formula; space group; system; functional; computed band gap [eV]
Al3PAs2; #44; at p = 3 GPa; B3LYP; 2.90